DFT results

compound & system & method & remark & result \\
\hline
amorphous InGaZnO₄ with a low mass density of 4.75 g cm⁻³ & O atom (bonded to 3 In; 3.43 Å from the defect) at interstitial H (charge -1; as H on metal; nearest metals In at 1.8 Å, Ga at 3.0 Å, Ga at 3.0 Å, In at 3.0 Å and Zn at 3.1 Å) & DFT-r2SCAN & not checked against measurements; a learned potential made the glass; usually not the lowest form at this charge; without the cell's charged background, about 0.2 eV higher per unit of positive charge; with the core hole its sign may differ & O 1s binding energy shift without final-state effects, relative to the O average in the defect-free film -0.26 eV; change in the atom's initial-state O 1s binding energy on introducing the defect -0.05 eV \\
amorphous In-Ga-Zn-O (In:Ga:Zn = 4:1:1) & In atom (with a share of the trapped electrons; neighbours O at 2.09, 2.18, 2.19 and 2.43 Å; nearest metal Zn at 2.64 Å; 1.78 Å from the defect) at an O vacancy holding one H (charge -1; as H on metal; the missing O was bonded to 2 In, 1 Ga and 1 Zn; nearest metals Zn at 1.8 Å, In at 1.8 Å, Zn at 2.5 Å, In at 2.7 Å and In at 3.5 Å) & LAK ΔSCF on r²SCAN geometries & not checked against measurements; a learned potential made the glass; it may ionize in a larger cell; metals trap two of the electrons, and in HSE06 such forms are almost never as stable as charge +1; without the cell's charged background, about 0.2 eV higher per unit of positive charge & In 3d core-level binding energy shift relative to the In average in the defect-free film -0.53 eV \\
SiBr₃I* dissociation to SiBr₂I* + Br* over Si-terminated TiSi(210) (lattice constants b < c < a) & - & RPBE//rev-vdW-DF2 & it probably has a faster way to split; no saddle, as the path falls straight to the products & energy of the highest point on the proposed path relative to the adsorbed reactant 0.15 eV; barrier along the proposed path, relative to the gas-phase reactant 0.18 eV \\
CHCC(a) → CHC(a) + C(a) on the ruthenium (101̄1) surface & - & rev-vdW-DF2 & - & stretched C–C distance of the dissociating bond in the transition state 1.82 angstrom; transition-state imaginary-mode wavenumber with immobile slab atoms, sign dropped 438 cm-1; Q_ads^TS (Bader, net) -1.24 e; zero-point vibrational energy correction to the forward reaction barrier -0.06 eV \\
gas-phase ion-pair formation e⁻ + BMe2(NEtMe) → BMe2⁻ + NEtMe⁺ (rearranged) + e⁻ & - & B2GP-PLYP-D3(BJ)//ωB97X-D3(BJ) & not checked against measurements & 0 K thermochemical threshold energy 10.42 eV \\
SiClCH₃/Co(0001) & - & rev-vdW-DF2 & this method missed its lab check & formation energy ΔEf with respect to gaseous CH₄, SiH₄, HCl and H₂ -1.90 eV \\
hexagonal boron nitride & vacancy-H pair (v_B–Hᵢ), at the measured lattice, charge -1, spin 1/2, about C2v symmetry, nucleus: N with 3 B at 1.44 to 1.48 Å, 2.46 Å from the atom with the most spin, mean of 2 alike & PBEsol on HSE06 geometries & - & isotropic hyperfine parameter A_iso of ¹⁴N 7.85 MHz; dipolar hyperfine coupling T of ¹⁴N (A∥ = A_iso + 2T) 1.56 MHz; CQ(¹⁴N) 0.07 MHz; N↑ − N↓ in the atom's Voronoi cell 0.025 electrons \\
the gas-phase reaction Sn(acac)2 + H2O → Sn(OH)(acac) + Hacac & acac: acetylacetonato & CCSD(T)//PBE0-D3(BJ) & not checked against measurements & molar enthalpy of reaction, Δ_rH_m, at 298 K 44.9 kJ mol⁻¹ \\